the gas-phase dissociative electron attachment e⁻ + Ca(O2CH)2 → Ca(O2CH) + O2CH⁻ was studied in PBE0-D3(BJ)//ωB97X-D3(BJ) (remark: not checked against measurements), where its thermochemical threshold at 0 K equals 2.23 eV. Within DFT-LDA, Al$_{0.75}$Sc$_{0.25}$N, layered hexagonal, buckling suppressed by constraint, B dopant on 8.33% of cation sites (film constrained in plane to the (0001) net of the wurtzite phase, equibiaxial strain +1%, alloy modeled by one Al$_{32}$Sc$_{12}$B$_4$N$_{48}$ SQS) (remark: not checked against measurements) is found to have a cell length a of 3.218 Å and a unit-cell parameter c of 4.427 Å. Within HSE06 on r2SCAN geometries, B_Si at the Si core of the basal-plane 30° Shockley partial dislocation in C1 Si1 (space group P6$_3$mc) (4H polytype, Burgers vector 1/3⟨1-100⟩, line along ⟨11-20⟩, glide plane (0001), core structure: glide set, with its core atoms paired along the line, one defect per 12.3 Å of line) (remark: the same calculation in r2SCAN missed its lab check in Si) is found to have an E$_b$ to the dislocation (E$_b$ > 0 attractive), E$_F$ at midgap, q$_{core}$ = +1, q$_{bulk}$ = -1 of 1.23 eV, a binding energy to the dislocation in charge state 0 (positive = attractive) of 2.39 eV and a binding energy to the dislocation in charge state -1 (positive = attractive) of 0.72 eV. the Σ7 (321)[-111] symmetric tilt grain boundary in CsCl-type RhAl was studied in DFT (r2SCAN), where its nearest-neighbour Al–Al spacing (minimum) equals 2.78 Å, its shortest Al–Rh interatomic distance equals 2.42 Å and its nearest-neighbour Rh–Rh spacing (minimum) equals 2.84 Å. Within PBEsol ΔSCF on HSE06 geometries, an Al atom (bonded to 3 O at 1.81 to 1.86 Å and 1 Hf at 2.99 Å; 1.6 Å from the defect's centre; 0.2 Å into the amorphous HfO2 from the interface) at an O vacancy (charge -1; spin moment 1 μB; 1.7 Å into the amorphous HfO2 from the interface) in a stack of all-amorphous HfO$_2$-on-Al$_2$O$_3$ stack (remark: atoms' shifts narrowly missed their lab check; one small model of the interface; the mean of any spin-split line; includes a wider rearrangement of the stack; the frozen core made Al's shifts 12% off in test molecules) is found to have an E$_B$(Al 2p, with defect) − E$_B$(Al 2p, same atom without defect) of -1.66 eV. A Ga atom (bonded to 4 O at 1.81 to 1.88 Å) (the higher in coupling of 2 such) in amorphous InGaZnO$_4$ quenched at 3 K/ps (quenched, defect-free, sample ID 5) was studied in r2SCAN with semicore states (remark: such values missed their lab check; a learned potential made the glass), where its nuclear quadrupole coupling constant C_Q of ⁷¹Ga equals 20.0 MHz. the H-transfer step from adsorbed CH$_3$CH$_2$CHC to the Ru(0001) surface, CH$_3$CH$_2$CHC* → CH$_2$CH$_2$CHC* + H* was studied in rev-vdW-DF2, where its breaking C-H bond distance at the TS equals 1.58 Å, its rigid-slab imaginary frequency at the first-order saddle point, given as a positive number equals 986 cm⁻¹, its transition-state net Bader charge of the adsorbate equals -0.64 e and its ZPE correction to E$_a$,fwd equals -0.15 eV. Within DFT (r2SCAN), Ta (space group Im-3m) (uniaxial tension along [111] superimposed on a constant hydrostatic pressure of 4 GPa, other stress components relaxed, stress and strain relative to the hydrostatic state) (remark: the structure may change to another form before the highest stress) is found to have a volume change at 9.4% tensile strain of 2.5 %, a volume change at 10% tensile strain of 2.6 %, a volume change at 12.5% tensile strain of 3.3 %, a volume change at 15% tensile strain of 4.3 %, a volume change at 17.5% tensile strain of 5.4 % and a volume change at 20% tensile strain of 6.5 %. the aqueous cleavage of the Si-O bond of Si(OH)F2-OSi(OH)3 (a cluster model of SiO2) by F⁻ (3 further explicit waters, etchant at 1 mol/L, associative path) was studied in B3LYP-D4/C-PCM (remark: this method missed its lab check), where its increase in Gibbs energy at 25 °C across the pair of points setting the barrier in ωB97M-V equals 74.7 kJ mol⁻¹. the isolated neutral N–Ar diatomic system (sign convention: + for a positive Ar end, state: lowest found) was studied in scalar-relativistic r2SCAN, where its dipole moment at R = 0.1 Å equals 2.90 D, its dipole moment at R = 0.125 Å equals 2.53 D, its dipole moment at R = 0.15 Å equals 2.13 D, its dipole moment at R = 0.2 Å equals 1.57 D, its dipole moment at R = 0.25 Å equals 1.29 D and its dipole moment at R = 0.3 Å equals 1.10 D. Within r2SCAN + transition-state theory, an O vacancy in amorphous In-Ga-Zn oxide (In:Ga:Zn = 5:1:6) (mean over samples) (remark: a learned potential made the glass; not checked against measurements) is found to have an Arrhenius E$_a$ of defect diffusivity D, charge +2, 100–400 °C of 1.17 eV. Within PBEsol at r2SCAN's lattice, a substitutional B impurity at the Si site in beta-Si$_3$N$_4$ (space group P6$_3$/m) (Cs geometry, charge q = -1) is found to have a mean separation of the defect's boron atom from 4 neighbouring nitrogen atoms of 1.608 Å. HfO$_2$ in the monoclinic P21/c phase with cation-site fractions of 6.25% La and 6.25% Gd and a compensating O-site vacancy fraction of 3.12% (zero pressure, one Hf$_{28}$La$_2$Gd$_2$O$_{62}$ SQS) was studied in HSE06 on r2SCAN+rVV10 geometries (remark: not checked against measurements; 4f levels left out), where its calculated VBM–CBM gap (counting any defect levels) equals 4.96 eV. Within DLPNO-CCSD(T)/CBS//B3LYP-D4 plus ωB97M-V/SMD solvation, In–N bond cleavage by aqueous HF in [In(OH)$_3$–NH$_2$]⁻ (a cluster model of InN in alkaline solution) (microsolvated by 3 extra waters, 1 mol/L etchant, metal binds the entering ligand first) (remark: this method missed its lab check; the change with temperature is unreliable; the metal has fewer neighbors than in many solids, so may react far more easily than its film; the metal may hold too few waters; ωB97M-V's barriers on metals are below measured ones) is found to have a base-10 logarithm of the per-bond Eyring rate in s⁻¹ at 80 °C and an etchant concentration of 1 mol L⁻¹ of 7.4. Within optB88-vdW//rev-vdW-DF2, the elementary step HCOOH* + Cl* → HCOO* + HCl* on W(110) (remark: not checked against measurements) is found to have a ΔE$_r$ (each adsorbed species calculated separately) of 1.25 eV. Mo(cyclo[CCHCHCHCH])(CH$_2$CHCH$_2$)(CO)$_2$/Mo(321) was studied in optB88-vdW//rev-vdW-DF2 (remark: the same calculation in rev-vdW-DF2 missed its lab check), where its E$_{form}$ using solid Mo and CH$_4$, H$_2$O and H$_2$ gases as references equals 6.95 eV. Within DFT (r2SCAN), an O atom (bonded to 4 In; 3.02 Å from the defect) at an O vacancy holding one H (charge +1; as H on metal; the missing O was bonded to 3 In; nearest metals In at 1.9 Å, In at 2.0 Å, In at 2.9 Å, In at 3.6 Å and In at 3.7 Å) in non-crystalline In$_2$O$_3$ (remark: such values missed their lab check; a learned potential made the glass) is found to have a NQCC C_Q for ¹⁷O of 2.90 MHz and a η (EFG) of 0.32. Mo3Al2C (space group P4132) (r2SCAN structure) was studied in DFT (PBEsol), where its Sharvin conductance per unit area through the (001) plane equals 0.327 ×10¹⁵ S/m², its Sharvin conductance per unit area through the (110) plane equals 0.314 ×10¹⁵ S/m² and its Sharvin conductance per unit area through the (111) plane equals 0.317 ×10¹⁵ S/m². Within r2SCAN+rVV10, the etch step (*Si)3SiF + F(g) → (*Si)2SiF2 + *Si• (F• breaking the Si-Si back bond) on Si(111), with one H on each top Si atom (1.15 nm² cell) is found to have a change in zero-point energy from the separated reactants to the product of 0.06 eV. Within PBEsol on r2SCAN+rVV10 geometries, an m-Hf$_{0.5}$Zr$_{0.5}$O$_2$ (-111) slab in vacuum (P21/c, 5 cation layers) (Hf planes alternating with Zr planes, H$_2$O coverage: 2 per 44 Å² cell on each face) (remark: not checked against measurements; sensitive to the arrangement of H) is found to have an absolute difference in E$_{vac}$ between the top and bottom surfaces of 0.05 eV. Within scalar-relativistic r2SCAN, a system of two uncharged Kr atoms in free space (lowest state found, referenced to the free atoms) (remark: this method missed its lab check on noble gases' repulsion below 80 eV) is found to have an interaction potential at an internuclear distance of 2.2 Å of 4.660 eV, an interaction potential at an internuclear distance of 2.4 Å of 2.488 eV, an interaction potential at an internuclear distance of 2.6 Å of 1.295 eV, an interaction potential at an internuclear distance of 2.8 Å of 0.653 eV, an interaction potential at an internuclear distance of 3 Å of 0.315 eV and an interaction potential at an internuclear distance of 3.25 Å of 0.115 eV. The etch step (*GeCl)(*Si)2SiCl + HCl(g) → (*Si)2SiCl2 + *GeHCl (HCl breaking the Si-Ge dimer bond) on dimerized Si$_{0.5}$Ge$_{0.5}$(100)-(2×1) with all dimer atoms singly capped by chlorine (reacting Si initially bonded to Cl (2.05 Å), Si (2.34 Å), Si (2.36 Å) and Ge (2.47 Å), breaking the 2.47 Å bond, cell area 1.22 nm²) was studied in transition-state theory on HSE06-D3(BJ)//r2SCAN+rVV10 (remark: r2SCAN+rVV10 missed its lab check on barriers; one random arrangement of the alloy), where its log₁₀[r(1 Torr, 25 °C)/s⁻¹] for reaction from the gas phase (r per free site) equals -23.2, its log₁₀[r(1 Torr, 250 °C)/s⁻¹] for reaction from the gas phase (r per free site) equals -12.0, its log₁₀[r(1 Torr, 600 °C)/s⁻¹] for reaction from the gas phase (r per free site) equals -5.8, its log10 k (k in s⁻¹, reaction from the adsorbed state, 25 °C) equals -16.8 and its log10 k (k in s⁻¹, reaction from the adsorbed state, 250 °C) equals -4.6. A substitutional N impurity at the O site in α-quartz SiO$_2$ (space group P3$_2$21) (C1-symmetric defect with net charge +1) was studied in PBEsol at r2SCAN's lattice, where its mean separation of the defect's nitrogen atom from 2 neighbouring silicon atoms equals 1.761 Å. Within r2SCAN+rVV10, adsorption system of CH$_4$ on hydroxylated HfO$_2$(-111) (monoclinic phase), 2.3 terminal and 2.3 bridging OH nm^-2 (coverage 0.76 × 10¹⁴ cm⁻², molecular state) is found to have a surface distortion energy of 0.02 eV, an adsorbate preparation energy of 0.01 eV, a ΔE$_{int}$ of the deformed adsorbate and slab of -0.33 eV, a nonlocal dispersion component of E$_{ads}$ of -0.15 eV, a ΔZPE_ads of 0.04 eV and a highest harmonic wavenumber of the adsorbate of 3141 cm⁻¹.